| Compound | Symmetry | Theory | Calculated density [g/cc] | Nearest-neighbor distance averaged over all atoms [Å] | a-axis lattice constant [Å] | Shortest Co–X distance (X any atom) [Å] | lab value |
|---|---|---|---|---|---|---|---|
| CoSi | F-43m | DFT (PBEsol) | 4.551 | 2.176 | 5.026 | 2.176 | CoSi (P213): density = 6.57 g/cm³ |